Simulation summary

With PBEsol, we obtain for K4ZnSb2 (space group R-3m) a bulk modulus of 14 GPa.

With HSE06, we obtain for tetragonal Sr2MgAl (space group P4mm) a bulk modulus of 22 GPa.

With Stillinger-Weber (force field), we obtain for trigonal CdHg3Zn2Te6 (space group P3m1) a bulk modulus of 47 GPa.

Calculations on tetragonal BaMg2Cu2 (space group I4/mmm) with MACE-MPA-0 (machine-learned potential) yield a bulk modulus of 35 GPa.

With PET-OMat-S (machine-learned potential), we obtain for BeO2 (space group Pa-3) a bulk modulus of 210 GPa.

With PET-OMat-S (machine-learned potential), we obtain for IrAlCu2 (space group P4mm) a bulk modulus of 171 GPa.

Calculations on tetragonal Nb2RuCu (space group P4/mmm) with HSE06 yield a bulk modulus of 215 GPa.

Calculations on trigonal RbNaZn2Bi2 (space group P-3m1) with PET-OMat-S (machine-learned potential) yield a bulk modulus of 21 GPa.

With r2SCAN, we obtain for triclinic ZnCuP2O7 (space group P1) a bulk modulus of 105 GPa.

Calculations on monoclinic Sc2SeS2 (space group Pm) with PBEsol yield a bulk modulus of 45 GPa.

Calculations on ZnCd3P8 (space group P1) with PBEsol yield a bulk modulus of 66 GPa.

Calculations on orthorhombic La2Ir2Cu (space group Immm) with PBEsol yield a bulk modulus of 119 GPa.